Calculated properties

Calculations on MnZnSb in P21/m with r2SCAN meta-GGA yield an average Bader volume of Mn of 13.0 Å^3, an average Bader volume of Zn of 15.7 Å^3 and an average Bader volume of Sb of 28.1 Å^3.